DFT-PBEsol gives ZrMoN (Pmn21) a N(E) within ~0.2 eV of EF of 0.552 states/eV per atom, a Hill shear modulus of 121.8 GPa, a modulus of elasticity (Hill average) of 313.2 GPa, a ħω_p (directional average) of 4.248 eV, a ρ × λ (directional average) of 11.82 10⁻¹⁶ Ω m² and a νH of 0.285.
BEEF-vdW predicts that Ag2ScYGe2 (P3m1) has a N(E) within ~0.2 eV of EF of 0.195 states/eV per atom.
LAK predicts that NiAs-type ScTe (P63/mmc) (+1% uniaxial strain along [1-100]) has a N(E) within ~0.2 eV of EF of 0.769 states/eV per atom.
DFT-PBEsol gives YLa3O (Pm-3m) (at 0.5 GPa) a N(E) within ~0.2 eV of EF of 0.835 states/eV per atom.
WC gives VRuAgZn (F-43m) (on the lattice of VRuRhZn) a N(E) within ~0.2 eV of EF of 1.019 states/eV per atom, an average Fermi velocity of 2.812 10⁵ m/s, a spin polarization ratio near the Fermi energy of 25.16 % and a largest single-site spin moment (m_max) of 0.701 μ_B.
DFT-r2SCAN gives Cu2NbHfSi4 (P4mm) (using the TiNbCu2Si4 cell parameters) a N(E) within ~0.2 eV of EF of 0.178 states/eV per atom.
mBEEF gives Ag3Pt (Pm-3m) a N(E) within ~0.2 eV of EF of 0.310 states/eV per atom and an average Fermi velocity of 9.172 10⁵ m/s.
DFT-PBEsol predicts that SnInPt2 (P4/mmm) (using the Rh2InSn cell parameters) has a N(E) within ~0.2 eV of EF of 0.317 states/eV per atom, an average Fermi velocity of 8.866 10⁵ m/s, a ħω_p (directional average) of 7.006 eV, a Drude plasma frequency for light polarized in the basal plane of 6.649 eV, a c-axis Drude plasma frequency of 7.671 eV and a ρ × λ (directional average) of 10.12 10⁻¹⁶ Ω m².
MN12-SX gives Ga2Mg (Fd-3m) a N(E) within ~0.2 eV of EF of 0.356 states/eV per atom.
GFN1-xTB (tight binding) gives Si3CGe2 (I-4m2) a N(E) within ~0.2 eV of EF of 0.055 states/eV per atom.
SG4 predicts that PtAu (R-3m) has a N(E) within ~0.2 eV of EF of 0.612 states/eV per atom and an average Fermi velocity of 6.271 10⁵ m/s.
DFT-r2SCAN gives trigonal BaSi2 (P-3m1) (+1.5% biaxial strain in the (0001) plane) a N(E) within ~0.2 eV of EF of 0.308 states/eV per atom, an average Fermi velocity of 5.613 10⁵ m/s, a ħω_p (directional average) of 3.441 eV, a Drude plasma frequency for light polarized in the basal plane of 3.711 eV, a c-axis Drude plasma frequency of 2.823 eV and a ρ × λ (directional average) of 27.61 10⁻¹⁶ Ω m².
DFT-HSE06 predicts that BaAgSi (P63/mmc) has a N(E) within ~0.2 eV of EF of 0.615 states/eV per atom.
optB86b-vdW predicts that ZrTaS3Te (P3m1) (using the TaMoS3Te cell parameters) has a N(E) within ~0.2 eV of EF of 1.010 states/eV per atom.
r2SCAN+SOC predicts that A15 AuNb3 (+1% (110) biaxial strain, out-of-plane dimension fixed) has a N(E) within ~0.2 eV of EF of 1.422 states/eV per atom, an E_strain of 4.765 meV/atom and a mean in-plane normal stress in the tension-positive convention of 4.087 GPa.
DFT-PBEsol predicts that Hf3TaNi2 (Fmm2) has a N(E) within ~0.2 eV of EF of 0.865 states/eV per atom, a Hill shear modulus of 38.97 GPa, a modulus of elasticity (Hill average) of 108.3 GPa, a ħω_p (directional average) of 2.986 eV, a ρ × λ (directional average) of 16.68 10⁻¹⁶ Ω m² and a νH of 0.390.